We ran DFT (r2SCAN) on the perfect 60° dislocation in AlP (space group F-43m) (Burgers vector 1/2⟨110⟩, line along ⟨110⟩, glide plane (111), core structure: shuffle set, with a fivefold column, dipole array with cores 18 Å apart) (remark: not checked against measurements) and found that its shortest Al-P bond length at the P core is 2.27 angstrom and its maximum Al–P bond length at the P core is 2.80 angstrom.